First-principles data

Formula; Space group; Case; Functional; Result
TbRu2B2; I4/mmm; on the lattice of TbFe2B2; GGA-PBEsol; lowest optical phonon frequency at Γ (imaginary shown as negative) 144.7 1/cm
CaSc2SnO6; R3; -; GGA-PBEsol; "lowest optical phonon frequency at Γ (imaginary shown as negative) 168.4 1/cm; one-third of the trace of the high-frequency dielectric tensor 4.436; n_avg (long-wavelength limit, mean over directions) 2.106; Δn (ne − no) -0.071"
TaNbPt2Pd8; C2/m; +4.5% uniaxial strain along [100]; r²SCAN; lowest optical phonon frequency at Γ (imaginary shown as negative) 41.70 1/cm
SrSn5; P6/mmm; -; GGA-PBEsol; enthalpy of formation -0.32 eV/atom